Calculated properties

PBEsol run on NiCuAg5Zn (No. 47) finished: density of states within about 0.4 eV of the Fermi level = 0.391 states/eV per atom, energy of mixing from NiCu6Zn and NiAg6Zn in the P4/mmm structure = 30.88 meV/atom
PBEsol run on KNaCd2Sb2 (No. 164) finished: lowest optical phonon at the zone centre (negative if imaginary) = 42.79 cm⁻¹
HSE06 run on Np2Ni2In (No. 127), (100) surface plane, 10.5 Å film (remark: not the ground state) finished: work function = 3.08 eV
PBEsol+DMFT run on CrWMn2Rh12 (No. 139) finished: largest lasting moment of a d shell in the paramagnet = 3.677 μB, largest instantaneous moment of a d shell = 3.837 μB
optB88-vdW run on Nb2Mo3S7Se3 (No. 8), freestanding sheet, 1 layer (remark: doubtful) finished: electron affinity = 6.01 eV
PBEsol run on Li6Zn5Sn (No. 71) finished: density = 4.534 g/cm³, mean distance to the nearest neighbour = 2.636 Å, lattice constant a = 4.258 Å, lattice constant b = 6.602 Å, lattice constant c = 12.70 Å, mean distance from Li to its 14 nearest neighbours = 2.867 Å
LDA+U+SOC run on KErTe2 (No. 166), (11-20) surface plane, 4.4 Å film (remark: doubtful: it includes the strain energy of another functional's geometry) finished: surface energy = 0.45 J/m2
r2SCAN+SOC run on A15 Nb3Sn (Pm-3n), Pt substituting for Nb, 1 in 24 finished: density of states within about 0.4 eV of the Fermi level = 0.903 states/eV per atom
AM05 run on In4GaAs2Sb3 (No. 119), (100) surface plane, 4.4 Å film (remark: doubtful: it includes the strain energy of another functional's geometry) finished: surface energy = 0.36 J/m2
vdW-DF3-opt2 run on PdCuTe4 (P2/m) finished: density of states within about 0.4 eV of the Fermi level = 0.535 states/eV per atom
r2SCAN run on Zr3N2S (No. 194), Br replacing S, 1 in 6 finished: density of states within about 0.4 eV of the Fermi level = 0.289 states/eV per atom
PBEsol+SOC run on Ta6Mo5Co (No. 71), (001) surface plane, 6.7 Å film finished: work function = 4.87 eV
HSE06 run on InBiTe2 (No. 160), (11-20) surface plane, 8.8 Å film finished: calculated smallest direct gap = 1.312 eV
MS-B86bl run on Hf2Fe3Sn (No. 194), (10-10) surface plane, 8.8 Å film finished: work function = 3.84 eV
PBEsol run on Zr3CrSe6 (No. 148), Bi replacing Zr (site 2 of 2), 1 in 9 finished: density of states within about 0.4 eV of the Fermi level = 0.461 states/eV per atom, spin polarisation near the Fermi level = 10.03 %, net spin moment of the cell = 9.88 μB, largest spin moment on one atom = 3.231 μB
r2SCAN run on Sn2Ge3Se4Te (Cm) finished: calculated smallest direct gap = 0.402 eV